DFT results

aqueous [Zn(NCS)(H2O)5]⁺, octahedral, singlet, ligand bound by 1 N; ligand, in any protonation state: thiocyanate
functional: B3LYP-D4/C-PCM with 12 explicit outer waters
mean zinc–ligand nitrogen bond length: 2.072 angstrom
Zn–water bond distance (avg.): 2.159 angstrom
number of H-bonds donated by the solute to the outer waters: 9
number of hydrogen bonds accepted from outer-sphere water molecules: 5